Cd substituting for Ti in Ti3Cu3O in Fd-3m (1 in 12) was studied in HSE06, where its density of states within about 0.4 eV of the Fermi level equals 0.552 states/eV per atom. Ag5Cu4 in I4/mmm was studied in HSEsol, where its density of states within about 0.4 eV of the Fermi level equals 0.244 states/eV per atom. Within r2SCAN, a neutral Mn vacancy in MnPt2Ni5 in Pmmm (32-atom cell) is found to have a density of states within about 0.4 eV of the Fermi level of 0.908 states/eV per atom, a spin polarisation near the Fermi level of -59.70 %, a net spin moment of the cell of 30.7 μB and a largest spin moment on one atom of 3.835 μB. A lanthanum-for-barium substitution in Ba6Pt2Au in P-31m (1 out of 18) was studied in HSE06, where its density of states within about 0.4 eV of the Fermi level equals 0.611 states/eV per atom. Within r2SCAN, a neutral vacant iron site (7-fold site) in Y3Fe8Ni in R-3m (36 atoms per supercell) is found to have a density of states within about 0.4 eV of the Fermi level of 0.726 states/eV per atom, a spin polarisation near the Fermi level of -50.22 %, a net spin moment of the cell of 53.05 μB and a largest spin moment on one atom of 2.804 μB. Within HSE06, a neutral vacant strontium site (site 2 of 3) in ordered Sr0.75Ca0.25Ag in P4/mmm (32 atoms per supercell) is found to have a density of states within about 0.4 eV of the Fermi level of 0.557 states/eV per atom. La2Au4Ga3Si in C222 was studied in HSE06, where its density of states within about 0.4 eV of the Fermi level equals 0.405 states/eV per atom. A neutral vacant titanium site (site 1 of 3) in Ti5Ga2Sn in Fmmm (32 atoms per supercell) was studied in r2SCAN, where its density of states within about 0.4 eV of the Fermi level equals 1.075 states/eV per atom. ordered PtSSe0.75Te0.25 in P3m1 was studied in r2SCAN+rVV10, where its density of states within about 0.4 eV of the Fermi level equals 0.151 states/eV per atom. CdZr3 in Fmmm was studied in LAK, where its density of states within about 0.4 eV of the Fermi level equals 0.904 states/eV per atom. L21 HfCo2Sn was studied in r2SCAN, where its density of states within about 0.4 eV of the Fermi level equals 0.209 states/eV per atom and its largest spin moment on one atom equals 1.212 μB. A gold-for-iridium substitution in CaIr4Zn8 in I4/mmm (25% Au doping) was studied in rMS-RPBEl, where its density of states within about 0.4 eV of the Fermi level equals 0.397 states/eV per atom. Within r2SCAN, Nb2WSi3C6 in P3m1 is found to have a density of states within about 0.4 eV of the Fermi level of 0.266 states/eV per atom. Within HSE06, In substituting for Al (site 2 of 2) in Hf4Nb2Al3C3 in C2/c (1 in 6) is found to have a density of states within about 0.4 eV of the Fermi level of 0.274 states/eV per atom. Within r2SCAN+SOC, a neutral vacant phosphorus site (site 1 of 3) in La2Ir3NiP4 in P-4m2 (40 atoms per supercell) is found to have a density of states within about 0.4 eV of the Fermi level of 0.542 states/eV per atom. Within MS1, La substituting for Ba in BaCaPtAl in R3m (1 in 7) is found to have a density of states within about 0.4 eV of the Fermi level of 0.870 states/eV per atom.